Simulation summary

gaseous BOF2, name: difluorooxoboron by ωB97X-D3(BJ) -> zero-point energy 0.327 eV
gaseous TeS⁺, doublet, cation of: tellurium monosulfide by ωB97X-D3(BJ) -> zero-point energy 0.037 eV, harmonic wavenumber 601 cm-1
gaseous NiH(acac)⁻, doublet, anion of: (acetylacetonato)hydridonickel by ωB97X-D3(BJ) -> zero-point energy 3.170 eV
gaseous HI, name: hydrogen iodide by ωB97X-D3(BJ) -> zero-point energy 0.148 eV, harmonic wavenumber 2390 cm-1
gaseous Bi(OtBu)3⁺, doublet, cation of: tris(tert-butoxo)bismuth by ωB97X-D3(BJ) -> zero-point energy 10.262 eV
gaseous c-C5F10⁻, doublet, anion of: decafluorocyclopentane by ωB97X-D3(BJ) -> zero-point energy 1.504 eV
gaseous NMe, name: methylnitrogen by ωB97X-D3(BJ) -> zero-point energy 1.013 eV, lowest harmonic wavenumber 965 cm-1, highest harmonic wavenumber 3051 cm-1
gaseous MnI2⁺, quintet, cation of: manganese diiodide by ωB97X-D3(BJ) -> zero-point energy 0.036 eV